DFT-r2SCAN predicts that ordered BeTe₀.₇₅Se₀.₂₅ (Amm2, no. 38) ((010) plane strained biaxially by +3%) has a V/N of 23.0 Å^3/atom.

DFT-PBEsol gives NbCu2Pt (P4/mmm) a bulk modulus of 194 GPa.

DFT-PBEsol gives In₄BNP₄ (R3m, no. 160) (cell parameters taken from Ga₄BNP₄) (remark: without LO-TO splitting) a maximum zone-center phonon frequency (no LO-TO splitting) of 821 cm⁻¹.

DFT-PBEsol gives Pb₂SrBaO₆ (Imm2, no. 44) (remark: doubtful) a reciprocal of the direction-averaged inverse hole effective mass of 0.886 m0.

MACE-MPA-0 (machine-learned potential) predicts that Ca₆Se₃O₂ (C2/m, no. 12) has a Voigt–Reuss–Hill shear modulus of 23.41 GPa, an E_Hill of 59.74 GPa, a Hill-averaged Poisson ratio of 0.276, a polycrystalline longitudinal sound velocity of 4.790 km s⁻¹, a vt (polycrystal) of 2.665 km s⁻¹ and a Debye temperature from elastic wave velocities of 309.2 K.

DFT-r2SCAN predicts that Cr₂Ti (Fd3̄m, no. 227) has a lattice parameter along the a axis of 6.823 Å, a density ρ of 6.351 g/cc, an average nearest-neighbor distance of 2.551 Å and a mean Cr–neighbor distance (6 nearest neighbors) of 2.412 Å. Experiment gives it a = 6.943 Å (C15 Cu2Mg type, low-temperature phase).

optB86b-vdW predicts that BaYTe2 (P4/mmm) (remark: doubtful: it includes the strain energy of another functional's geometry) has a formation energy of -1.45 eV atom⁻¹.

DFT-r2SCAN predicts that NbMoCN (R3m) (at 10 GPa) has a relative change in volume ΔV/V0 of -3.119 %.

r2SCAN+SOC predicts that CuRu (P4/nmm, no. 129) (remark: doubtful: it includes the strain energy of another functional's geometry) has a formation energy of 0.16 eV atom⁻¹.

DFT-r2SCAN predicts that SnRuIrTi (I4̄m2, no. 119) has a density ρ of 12.26 g/cc, an average nearest-neighbor distance of 2.739 Å, a lattice parameter along the a axis of 4.230 Å, a lattice parameter c of 6.962 Å and a mean Ru-site bond distance (CN = 12) of 2.823 Å.

DFT-PBEsol gives AlLa₃O (Pm3̄m, no. 221) a ρ(300 K) of 19.8 μΩ-cm.

SG4 predicts that HgAu₂Te₂ (Pmmn, no. 59) has a calculated energy band gap of 0.00 eV.

DFT (LDA) predicts that Al₅PdTi (P4/mmm, no. 123) has an electronic density of states near the Fermi level (within about 0.2 eV) of 0.502 states/eV per atom.

PET-OMat-S (machine-learned potential) predicts that zinc-blende BeSe ((001) plane strained biaxially by +3%) has a directionally averaged lattice thermal conductivity κL at 300 K of 82.89 W/mK, a lattice thermal conductivity perpendicular to the c axis at 300 K of 83.36 W/mK, a c-axis lattice thermal conductivity at 300 K of 81.92 W/mK and an average lattice thermal conductivity of the isotopically pure crystal at 300 K of 173.1 W/mK.

PET-MAD-S 1.6 (machine-learned potential) gives ScLa₅O₉ (Cm, no. 8) a maximum phonon frequency at Γ (simulation cell) of 581.4 cm⁻¹.

DFT-r2SCAN predicts that InMgCa (P4/nmm, no. 129) (at 4 GPa) has an electronic density of states near the Fermi level (within about 0.2 eV) of 0.370 states/eV per atom.